Calculated properties

At the WC level, Fe₂O₃ (space group R3̄c) shows a density of states within about 0.4 eV of the Fermi energy of 0.750 states/eV per atom, a spin polarisation of the electronic states near the Fermi level of -76.09 % and a maximum spin magnetic moment on a single atom of 0.950 Bohr magnetons. When Fe2O3 (α, R-3c) is measured, the ordered moment is 4.9 μB (for Fe, 4.2 K). At the BLYP level, substitutional Ru on the Ir site (RuIr) (site 1 of 3) in La₂Ir₄InGa₃ (space group P4̄m2) (25% Ru-doped) shows a density of states within about 0.4 eV of the Fermi energy of 0.548 states/eV per atom. According to rVV10, Ti₂WMoTe₈ (space group P6̄m2) has a density of states within about 0.4 eV of the Fermi energy of 0.430 states/eV per atom. According to HSE, substitutional As on the Ge site (AsGe) (4-fold site) in Ti₂IrGe₂ (space group C2/m) (on 1 of 12 sublattice sites) has a density of states within about 0.4 eV of the Fermi energy of 0.411 states/eV per atom. At the DFT-LDA level, a neutral Si-on-Nb antisite (SiNb) in NbWGeSi₃ (space group P4mm) (supercell size: 24 atoms) shows a density of states within about 0.4 eV of the Fermi energy of 0.331 states/eV per atom. According to optB88-vdW, substitutional Zn on the In site (ZnIn) in InSnSb (space group P3m1) (on 1 of 9 sublattice sites) has a density of states within about 0.4 eV of the Fermi energy of 0.438 states/eV per atom. At the vdW-DF-cx level, a neutral Fe vacancy defect (VFe) (13-fold site) in Fe₆BGe₂ (space group P6̄2m) (supercell size: 27 atoms) shows a density of states within about 0.4 eV of the Fermi energy of 0.725 states/eV per atom, a spin polarisation of the electronic states near the Fermi level of -38.06 %, a total spin moment per cell of 33.86 Bohr magnetons and a maximum spin magnetic moment on a single atom of 2.223 Bohr magnetons. At the r²SCAN level, substitutional Cd on the In site (CdIn) in Pd₉In₂Sb (space group P4/mmm) (on 1 of 8 sublattice sites) shows a density of states within about 0.4 eV of the Fermi energy of 0.581 states/eV per atom. According to r2SCAN+rVV10, Ta₅Al₃ (space group Cmmm) has a density of states within about 0.4 eV of the Fermi energy of 0.554 states/eV per atom. According to HSE, InSnGaTe₃ (space group Fmm2) has a density of states within about 0.4 eV of the Fermi energy of 0.361 states/eV per atom. According to r²SCAN, substitutional Li on the Cu site (LiCu) in Ti₂FePt₂CuAl₂ (space group P4̄m2) (on 1 of 4 sublattice sites) has a density of states within about 0.4 eV of the Fermi energy of 0.454 states/eV per atom, a spin polarisation of the electronic states near the Fermi level of 8.55 %, a total spin moment per cell of 7.023 Bohr magnetons and a maximum spin magnetic moment on a single atom of 2.122 Bohr magnetons. At the DFT-LDA level, Pd2NiAu (space group P4/mmm) shows a density of states within about 0.4 eV of the Fermi energy of 1.228 states/eV per atom, a spin polarisation of the electronic states near the Fermi level of -47.50 % and a maximum spin magnetic moment on a single atom of 0.864 Bohr magnetons.